Calculated properties

[PBEsol] PbSn (Pmma), (0 0 1)-oriented surface, slab thickness = 13.4 Å: mean distance to the closest neighbouring atom = 2.891 Å, height difference between the highest and lowest nuclei in the film = 11.72 Å, minimum nearest-neighbour distance = 2.855 Å